DFT results

| formula | symmetry | system | theory | remark | result |
|---|---|---|---|---|---|
| biaxially strained (−1.5%) clean Ge(001)-(2×1) | - | reaction SiHCl3(g) → SiHCl2* + Cl* (dissociative adsorption; the two halves go to the two atoms of one dimer) at whichever two nearby dimer atoms give the lowest path (bare Ge and bare Ge), 2.48 nm² simulation cell | r2SCAN+rVV10 | not checked against measurements | adsorption energy before reaction (negative if bound) -0.40 eV; energy of the product relative to the separated reactants -1.61 eV |
| CH3C-covered Si-terminated Mo3Si(110) | - | periodic surface cell of 1.35 square nanometres | r2SCAN+rVV10//rev-vdW-DF2 | not checked against measurements | mean energy of formation per adsorbate from CH4(g) and H2(g) at 9.6 per nm² 2.50 eV; mean energy of formation per adsorbate from CH4(g) and H2(g) at 10.3 per nm² 2.65 eV; mean energy of formation per adsorbate from CH4(g) and H2(g) at 11.8 per nm² 2.92 eV |
| bare Ir(111) surface | - | reaction Cl* + AlMe2* → AlMe2Cl (ligand's removal by a reducing agent's fragment; following AlMe2Cl → AlMe2* + Cl*; the grafted Al is bonded to three Ir of the surface), 1.02 nm² simulation cell | rev-vdW-DF2//r2SCAN+rVV10 | not checked against measurements | activation barrier 0.14 eV; reverse barrier from the adsorbed products 0.25 eV; max(Ej − Ei) over all states i and later states j of the reaction path, including the desorbed state 1.98 eV |
| dissociative ionization of gas-phase GeH3F by electron impact to give GeH2F⁺ + H + 2e⁻ | - | - | B2GP-PLYP-D3(BJ)//ωB97X-D3(BJ) | not checked against measurements | reaction threshold energy from thermochemistry at 0 K 11.73 eV |
| the gas-phase reaction Co(CO)3(NO) → Co(CO)2(NO) + CO | - | - | a collision-limit estimate on r2SCAN-D4//PBE0-D3(BJ) | not checked against measurements; the functionals disagree widely; the program warned about an electronic state | log10(k∞,max/s⁻¹) at 200 °C -2.2; log10(k∞,max/s⁻¹) at 300 °C 1.4; log10(k∞,max/s⁻¹) at 400 °C 4.0 |
| gas-phase ion-pair formation e⁻ + SiMe2(vinyl) → SiMe(vinyl)⁺ + CH3⁻ + e⁻ | - | - | PBE0-D3(BJ)//ωB97X-D3(BJ) | not checked against measurements | reaction threshold energy from thermochemistry at 0 K 10.37 eV |
| Ge_Ir in IrSi(011) (Si-terminated, site depth 0.8 Å) | - | Ge relaxes to an off-site position, axes chosen so that b < a < c | r2SCAN+rVV10 on rescaled rev-vdW-DF2 geometries | the same calculation in rev-vdW-DF2 missed its lab check on pure metals; metastable, as the impurity lies lower away from the site | reaction energy ΔE for host + Ge(s) → Ge-substituted host + Ir(s) 0.94 eV |
| ZnTe | F-43m | interstitial H | DD-RSH-CAM | - | H–Te nearest-neighbour bond length for charge +1 1.68 Å; H–Zn nearest-neighbour bond length for charge -1 1.72 Å |
| reaction CHC* → CH* + C* on Ru(0001) precovered with 3.9 CN per nm² | - | periodic surface cell of 1.02 square nanometres | r2SCAN+rVV10//rev-vdW-DF2 | the same calculation in rev-vdW-DF2 missed its lab check on clean surfaces' barriers | activation energy from the adsorbed reactant 1.08 eV; reverse barrier referenced to the products adsorbed separately 1.28 eV; TS energy shift, covered minus clean surface, gas-referenced 0.63 eV |
| dissociative electron ionisation of an isolated PtOBr molecule giving neutral PtO, Br⁺ and 2 outgoing electrons | - | - | CCSD(T)//ωB97X-D3(BJ) | not checked against measurements; some of this molecule's thresholds have a large triples correction; a ground state's spin is unsure | reaction threshold energy from thermochemistry at 0 K 14.46 eV |
| free-standing HfO2 slab (parent phase: polar orthorhombic Pca21, orientation: (100), cation layers: 2) | - | c as the polar axis, uptake of 2 H2O per surface in a 25 Å² cell | LDA on r2SCAN+rVV10 geometries | the same calculation in r2SCAN+rVV10 missed its lab check; rough, as the bare film leaves this phase | adsorption energy per H2O relative to the bare film (negative if favorable) -1.707 eV |
| InGaZnO4 in a low-density amorphous state at 5.53 g/cm³ | - | O atom (bonded to 3 Ga; 2.83 Å from the defect) at interstitial H (charge +1; as a hydroxyl; nearest metals Ga at 2.4 Å, In at 2.7 Å, Ga at 2.8 Å, Zn at 2.9 Å and In at 3.5 Å) | r²SCAN | not checked against measurements; a learned potential made the glass; without the cell's charged background, about 0.2 eV higher per unit of positive charge; with the core hole its sign may differ | initial-state chemical shift of the O 1s binding energy from its mean in the defect-free film 0.37 eV; initial-state contribution to the O 1s binding energy shift, referenced to the same atom with no defect present -0.03 eV |
| the reaction Rh(Me-amd)(CO)2(g) → Rh(s) + 1/2 CH3NC(CH3)NCH2(g) + HCN(g) + 2 CO(g) + CH4(g) | - | Me-amd: N,N'-dimethylacetamidinate | CCSD(T) with measured sublimation enthalpies | - | reaction enthalpy ΔH at T = 298 K 1.36 eV |
| gaseous CoEt(CO)3⁺ | - | doublet, cation of: tricarbonyl(ethyl)cobalt | ωB97X-D3(BJ) | - | highest CO ligand spin population (Hirshfeld) 0.03 |
| HfI4···SiH3OSiOSiH3 pre-reactive complex leading to Hf(SiI(OSiH3)2)I3 in the gas phase | - | singlet; second reactant: a molecular model of a twofold Si, which is a silylene; surface modeled: silica | r2SCAN-D4//ωB97X-D3(BJ) | not checked against measurements | relative enthalpy at 298 K (vs. separated reactants) -74.1 kJ mol⁻¹ |
| formation of O⁺ and WS2 by cleavage of the rearranged molecular ion WOS2⁺ in the gas phase | - | - | ωB97M-V//ωB97X-D3(BJ) | not checked against measurements; a ground state's spin is unsure | fragmentation energy at 0 K 11.03 eV |